Calculations on TiTaWAl (P4mm) with DFT-r2SCAN yield a stiffness coefficient c11 of 270 GPa, a stiffness coefficient c12 of 154 GPa, a stiffness coefficient c13 of 123 GPa, a stiffness coefficient c33 of 260 GPa, a stiffness coefficient c44 of 87.9 GPa and a stiffness coefficient c66 of 85.9 GPa.
With DFT-r2SCAN, we obtain for Bi2S6O21 (P-1) a stiffness coefficient c11 of 62.7 GPa, a stiffness coefficient c12 of 22.8 GPa, a stiffness coefficient c13 of 17.1 GPa, a stiffness coefficient c22 of 79.9 GPa, a stiffness coefficient c23 of 28.7 GPa and a stiffness coefficient c33 of 41.9 GPa.
With r²SCAN+rVV10, we obtain for ScTe5 (Cm) a stiffness coefficient c46 of 1.9 GPa.
With r²SCAN+U, we obtain for FeAlCrO4 (C2/c) a stiffness coefficient c46 of -5.2 GPa.